Calculated properties

Hf3Sb (110) surface (I-4, No. 82), 15.7 Å thick; HSE03; mean density of states in a window of roughly ±0.2 eV centred on E_F: 0.651 states/eV per atom
Ca2PtPd (Fm-3m), (110) surface, 9.7 Å film; r2SCAN+SOC (remark: doubtful); mean density of states in a window of roughly ±0.2 eV centred on E_F: 0.330 states/eV per atom
RhZn2Ga (P63/mmc, No. 194); TM; mean density of states in a window of roughly ±0.2 eV centred on E_F: 0.463 states/eV per atom
Au2GaSn2 (110) surface (Cmc21, No. 36), 8.1 Å thick; hybrid DFT (HSE06); mean density of states in a window of roughly ±0.2 eV centred on E_F: 0.313 states/eV per atom
NbIr2 (001) surface (I41/amd, No. 141), 18.0 Å thick; LDA (VWN); mean density of states in a window of roughly ±0.2 eV centred on E_F: 0.643 states/eV per atom
PtPdCu2 (Fm-3m); r2SCAN+SOC; mean density of states in a window of roughly ±0.2 eV centred on E_F: 0.959 states/eV per atom; average Fermi velocity: 2.126 10⁵ m/s
YbZnSn (P63mc), (10-10) surface, 15.9 Å film; hybrid DFT (HSE06) (remark: doubtful); mean density of states in a window of roughly ±0.2 eV centred on E_F: 0.359 states/eV per atom
Mg3Au2In (110) surface (Pmc21, No. 26), 4.0 Å thick; hybrid DFT (HSE06) (remark: doubtful); mean density of states in a window of roughly ±0.2 eV centred on E_F: 0.398 states/eV per atom